Computed values

At the r²SCAN level, monoclinic LaYO₃ (#11) shows a static εr of 12. In experiments on LaYO3 (Pnma), the static permittivity is 29 (film, La2O3 and Y2O3 combined 1:1).
According to r²SCAN, rhombohedral NaZnTeH (#166) has a mass density of 4.166 g/cm³, an avg. NN distance rNN of 2.195 Å, an a-axis lattice constant of 4.257 Å, a c lattice constant of 33.07 Å and an average distance from the Te site to its 3 nearest neighbors of 2.678 Å.